First-principles data

Within r2SCAN+rVV10, Lu2 Te3 (space group #166) is found to have an average volume per atom of 32.8 Å³ per atom.

Within r2SCAN, the Al1 Cu3(112) surface (space group #139) is found to have a vacuum work function of 4.88 eV.

Within r2SCAN, Cs2CrTe2 (space group Ibam) is found to have an average volume per atom of 44.3 Å³ per atom.

Within r2SCAN, Os1 Re1 Zr1 (space group #63) is found to have a formation enthalpy of -0.44 eV/atom.